{"formula": "a-InGaZnO4 (cooling rate 3 K/ps)", "case": "Ga atom (bonded to 4 O at 1.79 to 1.92 Å), non-defective cell, melt-quench realization 5", "xc": "LAK on r2SCAN geometries", "remark": "such values missed their lab check; a learned potential made the glass; the sign means little, as η is near 1", "⁷¹Ga quadrupole coupling constant (C_Q) [MHz]": -25.5}